formula  symmetry  method  ρ_calc [g/cm3]  formation energy with respect to competing phases [meV atom⁻¹]  cohesive energy (E_coh) [eV/atom]  Fermi-level density of states [per eV per atom]
Nb4CoGa  Pm  r²SCAN  8.58  33  5.75  0.78
Ta10PdAu9N8  Pmm2  r²SCAN  16.57  50  6.19  0.14